| compound | symmetry | theory | calculated band gap [eV] |
|---|---|---|---|
| LaCuS2 | R-3m | DFT (r2SCAN) | 2.47 |